First-principles data

Q: What does r2SCAN+U+rVV10 give for Rb3Ag2NiBr9 (P-3m1)?
A: The per-atom electron population of the occupied Br(4p) states is 5.5 and the E_F-referenced center of mass of the occupied Br 4p partial DOS is -2.01 eV.

Q: What does r2SCAN meta-GGA give for NbLaBa2O6 (No. 12)?
A: The K/G is 2.93, the speed of longitudinal sound waves is 5.52 km/s, the S-wave velocity V_S is 2.68 km/s, the average acoustic velocity is 3.01 km/s, the θ_D is 354 K and the lower limit of lattice thermal conductivity is 0.95 W/m-K.

Task: estimate the r2SCAN meta-GGA result for η-carbide Ni2W4C.
Answer: main component V_zz of the EFG tensor at Ni -1.70 ×10²¹ V/m², electric field gradient asymmetry η at the nickel nucleus 0.00, size of the Ni NMR quadrupolar coupling C_Q 6.67 MHz, highest zero-field quadrupole resonance frequency of the Ni nuclei 3.34 MHz, main component V_zz of the EFG tensor at C -0.06 ×10²¹ V/m² and electric field gradient asymmetry η at the carbon nucleus 0.00

Q: What does HSE06 hybrid DFT give for VInO4 (No. 30)?
A: The theoretical smallest valence-to-conduction band separation at the same k-point is 3.82 eV and the theoretical band gap with SOC is 3.69 eV.

Q: What does HSE06 hybrid DFT give for SnMnO4 (No. 109)?
A: The theoretical smallest valence-to-conduction band separation at the same k-point is 2.57 eV and the theoretical band gap with SOC is 2.40 eV.

Q: What does r2SCAN meta-GGA give for Fe5Si3 (No. 193)?
A: The main component V_zz of the EFG tensor at Si is 3.72 ×10²¹ V/m² and the electric field gradient asymmetry η at the silicon nucleus is 0.46.

Q: What does r2SCAN meta-GGA give for Pt3PdCa4 (No. 123)?
A: The V/N is 21 Å³ per atom.

Task: estimate the r2SCAN+SOC result for CaTlBrCl2 (No. 63).
Answer: spin splitting of the valence band 0.00 meV, valence-band spin-splitting constant 0.00 eV Å, spin-orbit-induced spin splitting in the conduction band 0.00 meV and spin-splitting coefficient α_CB 0.00 eV Å

Q: What does HSE06 hybrid DFT give for Sn4Sr4O11 (No. 6)?
A: The theoretical smallest valence-to-conduction band separation at the same k-point is 1.42 eV, the theoretical band gap with SOC is 0.63 eV and the theoretical E_g^dir (with SOC) is 1.42 eV.

Task: estimate the r2SCAN meta-GGA result for FeRhPt2 (P4/mmm).
Answer: unscreened Drude plasma energy 6.70 eV, lowest of the three principal unscreened plasma energies 5.11 eV, quasi-static Q_LSPR (−ε_1/ε_2) at 633 nm 0.37, solar absorptance α_s (opaque) 29 %, T_lum (film thickness 10 nm) 14 % and hyperbolic spectral bandwidth Δ(ħω) 0.00 eV

Q: What does r2SCAN meta-GGA give for PtSr2K3O6 (No. 12)?
A: The V/N is 16 Å³ per atom.

Q: What does r2SCAN meta-GGA give for Ni3As2 (No. 72)?
A: The Drude plasma energy ħΩ_p is 4.03 eV, the root mean square (RMS) electron velocity on the Fermi surface is 4.19 ×10⁵ m/s, the ρλ is 14.2 ×10⁻¹⁶ Ω m², the plasma frequency along the direction where it is lowest is 3.79 eV, the Drude plasma energy (maximum over directions) is 4.45 eV and the electrical resistivity times electron mean free path (ρ·λ) for transport along the best axis is 12.0 ×10⁻¹⁶ Ω m².